{"compound": "BiSe2", "space_group": "P-1", "method": "rVV10", "remark": "without LO-TO splitting", "highest optical phonon frequency at Γ [cm-1]": 226}
{"compound": "Cu2AgAl3S6", "space_group": "C2", "method": "r2SCAN", "formation energy [eV/atom]": -0.94}
{"compound": "SrNi2B2N", "space_group": "I4/mmm", "method": "r2SCAN", "remark": "doubtful: two programs disagree under PBEsol", "unit-cell parameter c [Å]": 10.27}
{"compound": "ordered NbAs0.5P0.5", "space_group": "Pmc21", "method": "PET-OMAD-S (machine-learned potential)", "remark": "without LO-TO splitting", "highest optical phonon frequency at Γ [cm-1]": 356}